First-principles data

When sillenite Bi$_{12}$TiO$_{20}$ is calculated with r²SCANh, the calculated bandgap is 3.57 eV. Experimentally, Bi12TiO20 (I23) has an optical gap of 2.9 eV (sillenite, approximate absorption edge). When SrPrCuGaO5 [Cc] is calculated with HSE06 (remark: 4f levels left out), the calculated direct band gap is 3.79 eV and the calculated SOC-corrected band gap is 3.05 eV. When an orthorhombic URuSi(112) slab [Pnma] is calculated with r2SCAN, the work function is 3.56 eV. We ran r²SCAN, for the best-conducting or the mean polarisation on orthorhombic Dy$_2$Ru$_3$Ga$_9$ [Cmcm] (remark: above a zero of ε1 at 1.65 eV that is too damped to count) and found that its lowest plasmon energy (best-conducting or mean polarization) is 16.35 eV. When rhombohedral PmAg$_3$Te$_3$ [R$\bar{3}$] is calculated with HSE06, the volume is 28.7 Å³ per atom. We ran r²SCAN+rVV10 on tetragonal Cu$_2$GaAlTe$_4$ [I$\bar{4}$] and found that its heat of formation is -0.36 eV atom⁻¹. When a rhombohedral Sr$_3$CdIrO$_6$(11$\bar{2}$0) slab [R$\bar{3}$c] is calculated with r2SCAN, the E$_{surf}$ is 0.96 J/m^2. When alpha-Ta$_2$C is calculated with r2SCAN, the mean imaginary relative permittivity ε″ due to interband transitions in the 800–2500 nm range is 34.0, the ⟨σ$_{abs}$⟩/V over the 700–1350 nm band for a small sphere in H₂O is 5.1 μm² per μm³ and the ⟨σ$_{abs}$⟩/V over the 400–700 nm band for a small sphere in H₂O is 12.8 μm² per μm³. When chalcopyrite MgSnAs2 [I-42d] is calculated with HSE06 with spin-orbit coupling where it matters, at 300 K, the HSE06 electron DOS mass is 0.10 m₀. We ran r2SCAN on orthorhombic NbNiB$_2$ [Pnma] and found that its total magnetic moment per atom is 0.00 Bohr magnetons per atom. When tetragonal Mg$_2$CdTe$_3$ [I$\bar{4}$m2] is calculated with r²SCAN+rVV10, the volume is 33.8 Å³ per atom. We ran Boltzmann equation in r²SCAN on Ruddlesden–Popper Gd$_2$Ti$_2$O$_5$S$_2$ and found that its coherence fraction κ$_C$/(κ$_P$ + κ$_C$) at 300 K from r2SCAN BTE calculations is 7.69 % and its average frequency-normalised phonon linewidth at 300 K (Boltzmann transport, r2SCAN) is 2.97 %. When GaAlAsP [R3m] is calculated with r2SCAN, the lattice contribution to the thermal conductivity at 300 K, maximized over direction (Boltzmann equation, r2SCAN functional) is 51.76 W m-1 K-1. When Sr3InIrO6 [R-3c] (gap: HSE06, wavelength: 285, period: 100, width: 30, height: 150) is calculated with Meep, on r²SCAN with the gap of HSE06, the WGP extinction ratio at 285 nm is 7.9 dB and the optical transmission through the wire-grid polarizer (WGP) at 285 nm is 77 %. When cubic ordered Mg$_{0.75}$Cd$_{0.25}$S [P$\bar{4}$3m] is calculated with r²SCAN+rVV10, the max. k_t² is 2.3 %, the maximum longitudinal piezoelectric strain coefficient is 6.4 pC/N, the largest e$_{33}$ over all crystal orientations is 0.38 C m⁻², the max. clamped-film piezoelectric constant e31,f is 0.35 C m⁻², the maximum longitudinal piezoelectric voltage coefficient is 101.1 mV m/N and the largest ratio of the squared effective piezoelectric coefficient e$_{31}$,f to the absolute permittivity is 2.0 GPa. We ran RPBE on an orthorhombic WMo$_2$NiB$_3$(130) slab [Cmcm] and found that its DFT-RPBE adsorption energy E$_{ad}$ of molecularly adsorbed H$_2$O is -0.46 eV. When double perovskite Ba$_2$InNbO$_6$ (carriers: electrons) is calculated with HSE06, the minimum eigenvalue of the electron effective mass tensor at the HSE06 level is 2.39 m₀, the HSE06 conduction-band effective mass in the heavy-mass direction is 2.39 m₀, the assured electron density-of-states effective mass (HSE06) is 5.46 m₀, the electron Fermi-surface complexity factor calculated with the HSE06 hybrid functional is 4.2, the assured Fermi surface complexity factor for electrons from HSE06 is 4.2 and the minimum same-k energy spacing from the lowest conduction band to the next near the conduction band minimum in HSE06 is 0.00 eV. When rhombohedral Li$_7$TaO$_6$ [R3] is calculated with r2SCAN, the aa component of the lattice thermal conductivity tensor at 300 K (BTE with r2SCAN force constants) is 3.36 W m-1 K-1, the lattice thermal cond. κ$_{latt}$ ∥ b (T = 300 K, r2SCAN, Boltzmann eq.) is 3.36 W m-1 K-1, the c-axis phonon thermal conductivity κ$_{ph}$ at T = 300 K (Boltzmann transport equation, r²SCAN meta-GGA) is 4.65 W m-1 K-1, the phonon MFP at 50% of cumulative κ$_L$ at 300 K from the Boltzmann transport equation with r2SCAN is 27.3 nm, the Tr(κ$_L$)/3 of the isotopically pure material at 300 K (BTE, r2SCAN functional) is 3.80 W m-1 K-1 and the 4ph scattering rate Γ$_{4ph}$ normalised by the total rate for heat-carrying modes at 300 K (BTE with r2SCAN force constants) is 7.3 %. We ran r²SCANh on tetragonal CaHgSi$_2$P$_4$ [I$\bar{4}$] and found that its calculated direct band gap is 1.25 eV, its calculated SOC-corrected band gap is 1.26 eV, its density is 3.96 g/cm3 and its signed distance to the hull of all other phases (positive above) is 88 meV/atom. When BaSrZnP2 [Cmc21, #36] (bands: hse06, direction: fastest, kelvin: 300, field: 100, length: 50, height: 0.38) is calculated with ensemble Monte Carlo (on r²SCAN's valleys corrected by HSE06, with an input set by hand) (remark: with an input chosen by hand), the transient electron drift velocity averaged over the initial 50 nm at 100 kV/cm is 1.92 10⁷ cm/s and the electron drift mobility in the field direction from Monte Carlo simulation is 320 cm² V⁻¹ s⁻¹. When Pb4ZrTi3O12 [I4mm] is calculated with HSE06, the heat of formation is -2.41 eV atom⁻¹. When the (221) surface of A15 Mo3Pt [Pm-3n] is calculated with r2SCAN, the work function is 4.35 eV. When cubic Sr$_6$SnO$_8$ [Fm$\bar{3}$m] is calculated with HSE06, the calculated direct band gap is 4.05 eV and the calculated SOC-corrected band gap is 3.96 eV. When orthorhombic CdSiN$_2$ [Pna2$_1$] is calculated with HSE06, the lattice thermal conductivity κ$_a$ at 300 K (Boltzmann transport, HSE06 hybrid functional) is 25.27 W m-1 K-1, the κ$_{ph}$,b (300 K, HSE06 BTE) is 28.07 W m-1 K-1, the HSE06 κ$_{ph}$(300 K) along the crystallographic c axis from the Peierls–Boltzmann equation is 30.16 W m-1 K-1, the phonon mean free path at 50% cumulative lattice thermal conductivity at 300 K (BTE, HSE06) is 429.7 nm, the directionally averaged lattice thermal conductivity κ$_L$ of the isotopically pure crystal at 300 K from the HSE06 phonon BTE is 29.03 W m-1 K-1 and the Γ$_{4ph}$/Γ$_{total}$ of heat-carrying modes (300 K, BTE, HSE06) is 4.9 %. We ran r²SCAN+rVV10 on Li2HgSnTe4 [I-42m, #121] and found that its calculated bandgap is 0.86 eV. When orthorhombic HfSe$_5$ [Cmcm] is calculated with r²SCAN+D4, the density is 6.02 g/cm3, the signed distance to the hull of all other phases (positive above) is 27 meV/atom and the electronic density of states at the Fermi level N(E$_F$) is 0.00 per eV per atom. We ran r²SCAN+rVV10 on tetragonal Li$_2$Sr$_3$Nb$_4$O$_{13}$ [I4/mmm] and found that its incompressibility is 135 GPa. When trigonal LaScTeO$_6$ [P$\bar{3}$1c] is calculated with Boltzmann equation in r²SCAN, the coherence fraction κ$_C$/(κ$_P$ + κ$_C$) at 300 K from r2SCAN BTE calculations is 5.24 %, the κ$_L$,max/κ$_L$,min at 300 K (r2SCAN, BTE) is 1.20, the r2SCAN BTE phonon thermal conductivity κ$_{ph}$ in the direction of poorest heat conduction at 300 K is 5.15 W m-1 K-1, the mean phonon Γ/ω (r2SCAN, 300 K) is 1.4 % and the Tr(κ$_L$)/3 (r2SCAN, T = 300 K) is 5.82 W m-1 K-1. We ran r²SCAN+rVV10 on monoclinic NiRh$_2$Se$_4$ [C2/m] and found that its heat of formation is -0.44 eV atom⁻¹. We ran r2SCAN on monoclinic Mg$_6$Se$_5$S [C2/m] and found that its total magnetic moment per atom is 0.00 Bohr magnetons per atom. We ran r2SCAN on monoclinic Pr$_6$Ni$_2$N [P2$_1$/c] and found that its rigidity modulus is 20 GPa and its Young's modulus E is 53 GPa. We ran r2SCAN on Mn3NiP2 [P-62m] and found that its heat of formation is -0.59 eV atom⁻¹.